Simulation summary

ωB97M-V/SMD//B3LYP-D4 gives the breaking of the silicon-silicon bond in SiH(SiH3)2-SiH3 (a molecular model of silicon) by the HF2⁻ ion in water (A-type (associative) path, +1 explicit H2O, 1 M etchant) (remark: this method missed its lab check; the change with temperature is unreliable; rough, as its top isn't a saddle; with so few waters the barrier may be far off) a Gibbs energy barrier at 80 °C (largest rise from the reactants or any minimum reached first) of 124.1 kJ/mol and a log10 of the Eyring rate per bond in s⁻¹ (80 °C, 1 mol/L of etchant) of -5.5.